Compound  System  Method  Remark  Solution energy (taking up bixbyite In2O3 and giving off monoclinic HfO2) [eV per In]
slab model of the tetragonal HfO2 (101) surface (P42/nmc, free-standing, 6 cation layers)  bare slab with 2 In replacing Hf in the second cation layer and 1 oxygen vacancy per 45 Å² in-plane cell, indices in the 3.6 × 3.6 × 5.2 Å basis  one-shot HSE06 on r2SCAN+rVV10 orbitals and geometries  not checked against measurements; the doped film is only metastable  0.067